Calculated properties

Calculations on the third transition state for cleavage of the Si–O bond in the SiO$_{2}$ cluster model Si(OH)$_{2}$F-OSiH$_{3}$ by H$_{2}$PO$_{4}$⁻ in aqueous solution (3 further explicit waters, etchant at 1 mol/L, associative path; at this point: Si-O breaks) with ωB97M-V/SMD//B3LYP-D4 yield a Si-O Wiberg bond order (bond to the leaving group) of 0.19, an IAO-derived charge of the silicon center of 1.95 e and an IAO charge q(O) of the leaving atom of -0.88 e.
Calculations on the TS3 structure on the Si–O cleavage pathway of Si(OSiH$_{3}$)F$_{2}$-OSiH$_{3}$ (a molecular model of SiO$_{2}$) reacting with HF in water (2 further explicit waters, etchant at 1 mol/L, associative path; at this point: Si-O breaks) with ωB97M-V/SMD//B3LYP-D4 yield a Si-O Wiberg bond order (bond to the leaving group) of 0.22, an IAO-derived charge of the silicon center of 2.07 e and an IAO charge q(O) of the leaving atom of -0.87 e.
Calculations on the first transition state in the aqueous cleavage of the Si-O bond of Si(OSiH3)2F-OSiH3 (a cluster model of SiO2) by HO2⁻ (keeping its O-O bond) (3 further explicit waters, etchant at 1 mol/L, associative path; at this point: Si-O forms) with ωB97M-V/SMD//B3LYP-D4 yield a Si-O Wiberg bond order (bond to the leaving group) of 0.73, an IAO-derived charge of the silicon center of 1.97 e, an IAO charge q(O) of the leaving atom of -1.01 e and a WBI of the forming Si–O bond of 0.13.
Calculations on the second TS in the aqueous Si-O bond-breaking reaction between HF and the Si(OH)$_{3}$-OSiF$_{3}$ cluster model of SiO$_{2}$ (3 further explicit waters, etchant at 1 mol/L, associative path; at this point: Si-O breaks and H transfer) with ωB97M-V/SMD//B3LYP-D4 yield a Si-O Wiberg bond order (bond to the leaving group) of 0.20, an IAO-derived charge of the silicon center of 1.96 e and an IAO charge q(O) of the leaving atom of -1.03 e.
With ωB97M-V/SMD//B3LYP-D4, we obtain for the second transition state in the aqueous cleavage of the Si-O bond of Si(OH)3-OGa(OH)2(H2O) (a cluster model of a silicate of Ga) by water (3 further explicit waters, in pure water, associative path; at this point: H transfer) a Si-O Wiberg bond order (bond to the leaving group) of 0.45, an IAO-derived charge of the silicon center of 1.88 e and an IAO charge q(O) of the leaving atom of -0.83 e.
Calculations on the first intermediate in the aqueous cleavage of the Si-O bond of Si(OH)2F-OSi(OH)3 (a cluster model of SiO2) by water (helped by H3PO4) (3 further explicit waters, etchant at 1 mol/L, associative path; at this point: adduct) with ωB97M-V/SMD//B3LYP-D4 yield a Si-O Wiberg bond order (bond to the leaving group) of 0.68, an IAO-derived charge of the silicon center of 1.94 e and an IAO charge q(O) of the leaving atom of -1.02 e.
With ωB97M-V/SMD//B3LYP-D4, we obtain for the fourth intermediate in the aqueous cleavage of the Si-O bond of SiF3-OGe(OH)3 (a cluster model of SiGe's oxide) by water (helped by H3PO4) (3 further explicit waters, etchant at 1 mol/L, associative path; at this point: adduct) a Si-O Wiberg bond order (bond to the leaving group) of 0.68, an IAO-derived charge of the silicon center of 2.01 e and an IAO charge q(O) of the leaving atom of -0.97 e.
With ωB97M-V/SMD//B3LYP-D4, we obtain for the second TS in the aqueous Si-O bond-breaking reaction between NH$_{3}$ and the Si(OSiH$_{3}$)$_{3}$-OH cluster model of SiO$_{2}$ (3 further explicit waters, etchant at 1 mol/L, associative path; at this point: Si-O forms) a Si-O Wiberg bond order (bond to the leaving group) of 0.63, an IAO-derived charge of the silicon center of 1.82 e, an IAO charge q(O) of the leaving atom of -0.88 e and a WBI of the forming Si–O bond of 0.16.
With ωB97M-V/SMD//B3LYP-D4, we obtain for the second transition state in the aqueous cleavage of the Si-O bond of Si(OH)3-OSiH3 (a cluster model of SiO2) by acid hydrolysis with H3O⁺ (3 further explicit waters, etchant at 1 mol/L, associative path; at this point: Si-O breaks and H transfer) a Si-O Wiberg bond order (bond to the leaving group) of 0.36, an IAO-derived charge of the silicon center of 1.90 e and an IAO charge q(O) of the leaving atom of -0.84 e.
With ωB97M-V/SMD//B3LYP-D4, we obtain for the first transition state in the aqueous cleavage of the Si-O bond of Si(OH)-O at a corner of the prism Si6O9, on the edge between its two triangles, whose other corners bear H (a cluster model of SiO2) by H3PO4 (3 further explicit waters, etchant at 1 mol/L, associative path; at this point: Si-O forms) a Si-O Wiberg bond order (bond to the leaving group) of 0.69, an IAO-derived charge of the silicon center of 1.91 e, an IAO charge q(O) of the leaving atom of -1.00 e and a WBI of the forming Si–O bond of 0.18.
With ωB97M-V/SMD//B3LYP-D4, we obtain for the third transition state in the aqueous cleavage of the Si-O bond of Si(OH)2F-OSiH3 (a cluster model of SiO2) by water (helped by NH4⁺) (3 further explicit waters, etchant at 1 mol/L, associative path; at this point: H transfer) a Si-O Wiberg bond order (bond to the leaving group) of 0.42, an IAO-derived charge of the silicon center of 1.93 e and an IAO charge q(O) of the leaving atom of -0.88 e.
With ωB97M-V/SMD//B3LYP-D4, we obtain for the third transition state in the aqueous cleavage of the Si-O bond of SiF3-OSi(OH)3 (a cluster model of SiO2) by HF with H3O⁺ (3 further explicit waters, etchant at 1 mol/L, its parts already together, associative path; at this point: H transfer) a Si-O Wiberg bond order (bond to the leaving group) of 0.43, an IAO-derived charge of the silicon center of 2.00 e and an IAO charge q(O) of the leaving atom of -0.91 e.
With ωB97M-V/SMD//B3LYP-D4, we obtain for the second intermediate in the aqueous cleavage of the Si-O bond of Si(OSiH3)2F-OSiH3 (a cluster model of SiO2) by water (helped by ethylenediamine) (3 further explicit waters, etchant at 1 mol/L, associative path; at this point: adduct) a Si-O Wiberg bond order (bond to the leaving group) of 0.49, an IAO-derived charge of the silicon center of 1.84 e and an IAO charge q(O) of the leaving atom of -1.01 e.
Calculations on the first transition state in the aqueous cleavage of the Si-O bond of Si(C3H7)(OH)2-OSiH3 (a cluster model of a low-k film or a silane's monolayer) by OH⁻ (3 further explicit waters, etchant at 1 mol/L, associative path; at this point: Si-O forms) with ωB97M-V/SMD//B3LYP-D4 yield a Si-O Wiberg bond order (bond to the leaving group) of 0.62, an IAO-derived charge of the silicon center of 1.78 e, an IAO charge q(O) of the leaving atom of -1.03 e and a WBI of the forming Si–O bond of 0.23.
With ωB97M-V/SMD//B3LYP-D4, we obtain for the intermediate in the aqueous cleavage of the Si-O bond of Si(OH)3-OH by HF (1 further explicit water, etchant at 1 mol/L, associative path; at this point: adduct) a Si-O Wiberg bond order (bond to the leaving group) of 0.36, an IAO-derived charge of the silicon center of 1.94 e, an IAO charge q(O) of the leaving atom of -0.70 e and a Wiberg bond index of the newly formed Si–F bond of 0.52.
With ωB97M-V/SMD//B3LYP-D4, we obtain for the first transition state in the aqueous cleavage of the Si-O bond of SiF2-O in the ring SiF2O(SiH2O)3 (a cluster model of SiO2) by acid hydrolysis with H3O⁺ (3 further explicit waters, etchant at 1 mol/L, associative path; at this point: Si-O forms) a Si-O Wiberg bond order (bond to the leaving group) of 0.73, an IAO-derived charge of the silicon center of 2.02 e, an IAO charge q(O) of the leaving atom of -1.01 e and a WBI of the forming Si–O bond of 0.20.
With ωB97M-V/SMD//B3LYP-D4, we obtain for the second transition state in the aqueous cleavage of the Si-O bond of Si(OSi(OH)3)(OH)2-OSi(OH)3 (a cluster model of SiO2) by HF with H3O⁺ (3 further explicit waters, etchant at 1 mol/L, its parts already together, associative path; at this point: H transfer) a Si-O Wiberg bond order (bond to the leaving group) of 0.66, an IAO-derived charge of the silicon center of 1.93 e and an IAO charge q(O) of the leaving atom of -1.02 e.
With ωB97M-V/SMD//B3LYP-D4, we obtain for the second transition state in the aqueous cleavage of the Si-O bond of SiH3-OSiH3 (a cluster model of hydrogen silsesquioxane) by HF (3 further explicit waters, etchant at 1 mol/L, associative path; at this point: 2 H transfers) a Si-O Wiberg bond order (bond to the leaving group) of 0.46, an IAO-derived charge of the silicon center of 1.03 e and an IAO charge q(O) of the leaving atom of -1.01 e.
With ωB97M-V/SMD//B3LYP-D4, we obtain for the intermediate in the aqueous cleavage of the Si-O bond of Si(OH)-O at a corner of the prism Si6O9, on the edge between its two triangles, whose other corners bear H (a cluster model of SiO2) by OH⁻ (3 further explicit waters, etchant at 1 mol/L, associative path; at this point: adduct) a Si-O Wiberg bond order (bond to the leaving group) of 0.62, an IAO-derived charge of the silicon center of 1.86 e and an IAO charge q(O) of the leaving atom of -1.01 e.
With ωB97M-V/SMD//B3LYP-D4, we obtain for the first intermediate in the aqueous cleavage of the Si-O bond of Si(OH)F2-OSiH3 (a cluster model of SiO2) by NH3 (3 further explicit waters, etchant at 1 mol/L, associative path; at this point: adduct) a Si-O Wiberg bond order (bond to the leaving group) of 0.69, an IAO-derived charge of the silicon center of 1.96 e, an IAO charge q(O) of the leaving atom of -1.03 e and a Wiberg bond index of the newly formed Si–N bond of 0.43.
With ωB97M-V/SMD//B3LYP-D4, we obtain for the first transition state in the aqueous cleavage of the Si-O bond of Si(OH)2F-OH by F⁻ (3 further explicit waters, etchant at 1 mol/L, associative path; at this point: Si-F forms) a Si-O Wiberg bond order (bond to the leaving group) of 0.75, an IAO-derived charge of the silicon center of 1.95 e, an IAO charge q(O) of the leaving atom of -0.93 e and a WBI of the forming Si–F bond of 0.22.
With ωB97M-V/SMD//B3LYP-D4, we obtain for the fourth intermediate in the aqueous cleavage of the Si-O bond of Si(OH)F2-OSiH3 (a cluster model of SiO2) by HF2⁻ with NH4⁺ (3 further explicit waters, etchant at 1 mol/L, its parts already together, associative path; at this point: adduct) a Si-O Wiberg bond order (bond to the leaving group) of 0.36, an IAO-derived charge of the silicon center of 1.97 e and an IAO charge q(O) of the leaving atom of -0.85 e.
With ωB97M-V/SMD//B3LYP-D4, we obtain for the third intermediate in the aqueous cleavage of the Si-O bond of Si(OH)F2-OSiH3 (a cluster model of SiO2) by water (helped by HF) (3 further explicit waters, etchant at 1 mol/L, associative path; at this point: adduct) a Si-O Wiberg bond order (bond to the leaving group) of 0.38, an IAO-derived charge of the silicon center of 1.98 e and an IAO charge q(O) of the leaving atom of -0.86 e.
With ωB97M-V/SMD//B3LYP-D4, we obtain for the first transition state in the aqueous cleavage of the Si-O bond of Si(CH3)2(OH)-OSi(OH)3 (a cluster model of a low-k organosilicate) by water (3 further explicit waters, in pure water, associative path; at this point: Si-O forms and 2 H transfers) a Si-O Wiberg bond order (bond to the leaving group) of 0.48, an IAO-derived charge of the silicon center of 1.66 e, an IAO charge q(O) of the leaving atom of -1.05 e and a WBI of the forming Si–O bond of 0.44.